DFT (PBEsol) predicts that Pb substituting for Al (site 1 of 2) in MnAl3 (I4/mmm) (1 in 27) (remark: doubtful: the average over energy may be far from the value at the Fermi level itself, and can even change the other way) has a mean density of states in a window of roughly ±0.4 eV centred on EF of 0.466 states/eV per atom and a spin polarisation near the Fermi level of -2.34 %. DFT (PBEsol) gives Fe10GaAl5 (C2) a mean density of states in a window of roughly ±0.4 eV centred on EF of 0.770 states/eV per atom, a spin polarisation near the Fermi level of -37.09 % and a highest spin moment of any atom of 2.277 μ_B. hybrid DFT (HSE06) gives MgHf3N4 (Pm-3m) a mean density of states in a window of roughly ±0.4 eV centred on EF of 0.145 states/eV per atom. r2SCAN+SOC predicts that indium replacing zinc (next to 2 Cu, 4 Ir and 6 Zn) in Ir2CuZn5 (I4/mmm) (sublattice concentration 1/20) has a mean density of states in a window of roughly ±0.4 eV centred on EF of 0.353 states/eV per atom. OFR2 gives Fe2Pd3Ni7 (Cmmm) a mean density of states in a window of roughly ±0.4 eV centred on EF of 0.989 states/eV per atom, a spin polarisation near the Fermi level of -65.06 % and a highest spin moment of any atom of 3.065 μ_B. DFT (r2SCAN) predicts that NbRh2Pt (P4/mmm) has a mean density of states in a window of roughly ±0.4 eV centred on EF of 0.559 states/eV per atom. DFT (r2SCAN) predicts that a neutral indium monovacancy in AgZnIn (P3m1) (periodic cell with 27 atoms) (remark: doubtful) has a mean density of states in a window of roughly ±0.4 eV centred on EF of 0.316 states/eV per atom. r2SCAN+SOC predicts that a neutral gold-on-gallium antisite in Sr2Au3Ga (Pmm2) (periodic cell with 24 atoms) has a mean density of states in a window of roughly ±0.4 eV centred on EF of 0.477 states/eV per atom. DFT-LDA gives Sc6InGa (P4/mmm) a mean density of states in a window of roughly ±0.4 eV centred on EF of 1.395 states/eV per atom. DFT-LDA predicts that Br substituting for P (next to 3 Hf and 3 Zr) in HfZr3Sb2P2 (P3m1) (1 in 8) has a mean density of states in a window of roughly ±0.4 eV centred on EF of 0.315 states/eV per atom. DFT (r2SCAN) gives neutral argon in an interstitial position in Ti8CN4 (R-3m) (periodic cell with 26 atoms) a mean density of states in a window of roughly ±0.4 eV centred on EF of 0.531 states/eV per atom. DFT (PBEsol) gives a neutral O vacancy (next to 2 Ti) in CaTi2IrO8 (Cmmm) (24-atom cell) a mean density of states in a window of roughly ±0.4 eV centred on EF of 0.402 states/eV per atom.